[HSE06] ZrZnK2S4 in P2/m: density = 3.291 g/cm³, mean distance to the nearest neighbour = 2.683 Å, lattice constant a = 6.734 Å, lattice constant b = 3.761 Å, lattice constant c = 7.622 Å, β of the conventional cell = 108.4 °
[r2SCAN] Ga7PSb6 in I-4m2: density = 5.391 g/cm³, mean distance to the nearest neighbour = 2.603 Å, lattice constant a = 4.274 Å, lattice constant c = 42.15 Å, mean distance from the Ga site to its 4 nearest neighbours = 2.615 Å
[r2SCAN] Al2LuY in P4/mmm: density = 5.901 g/cm³, mean distance to the nearest neighbour = 3.074 Å, mean distance from Y to its 8 nearest neighbours = 3.074 Å, mean distance from Lu to its 8 nearest neighbours = 3.074 Å
[r²SCAN+D3(BJ)] WTiS2Se2 in P3m1: density = 6.340 g/cm³, mean distance to the nearest neighbour = 2.456 Å, lattice constant a = 3.308 Å, lattice constant c = 12.54 Å, mean distance from the Ti site to its 6 nearest neighbours = 2.473 Å
[r2SCAN] RbIBr2 in R-3m: density = 4.037 g/cm³, mean distance to the nearest neighbour = 2.972 Å, lattice constant a = 6.403 Å, lattice constant c = 12.94 Å, mean distance from the Rb site to its 8 nearest neighbours = 3.742 Å; vs lab value: RbIBr2 (orthorhombic, Pnma): density 3.84 g/cm³
[r2SCAN] KNaTe in F-43m: density = 2.671 g/cm³, mean distance to the nearest neighbour = 3.371 Å, lattice constant a = 7.784 Å, mean distance from the K site to its 4 nearest neighbours = 3.371 Å
[r2SCAN] Ga8PAs5Sb2 in R3m: density = 5.239 g/cm³, mean distance to the nearest neighbour = 2.459 Å, lattice constant a = 4.073 Å, mean distance from the Ga site to its 4 nearest neighbours = 2.496 Å
[r2SCAN] CaCu in Cmcm: density = 3.646 g/cm³, mean distance to the nearest neighbour = 2.711 Å, lattice constant a = 4.189 Å, lattice constant b = 10.66 Å, lattice constant c = 4.229 Å, mean distance from the Ca site to its 6 nearest neighbours = 3.067 Å; vs lab value: CaCu (α, Pnma): density 3.52 g/cm³ (X-ray diffraction)
[r2SCAN] Ta2Zr3 in Fmmm: density = 10.11 g/cm³, mean distance to the nearest neighbour = 2.883 Å, lattice constant a = 3.362 Å, lattice constant b = 4.912 Å, lattice constant c = 25.30 Å, mean distance from the Zr site to its 8 nearest neighbours = 3.068 Å
[HSE06] ZnK2RbCsSb2 in R3m: density = 2.994 g/cm³, mean distance to the nearest neighbour = 3.211 Å, lattice constant a = 6.166 Å, lattice constant c = 30.59 Å, mean distance from the Sb site to its first shell of neighbours = 2.491 Å
[r2SCAN] BaAg2Se2 in I4/mmm: density = 6.778 g/cm³, mean distance to the nearest neighbour = 2.908 Å, lattice constant a = 4.195 Å, lattice constant c = 14.23 Å, mean distance from the Se site to its 4 nearest neighbours = 2.776 Å
[r2SCAN] NaGaGeSe2S2 in C2: density = 3.545 g/cm³, mean distance to the nearest neighbour = 2.347 Å, lattice constant a = 8.765 Å, lattice constant b = 9.090 Å, lattice constant c = 6.109 Å, β of the conventional cell = 131.8 °